Calculated properties

r²SCAN gives rhombohedral sulphur [R-3m] a calculated bandgap of 0.00 eV. Experimentally, S (Fddd) has a band gap of 2.65 eV (direct).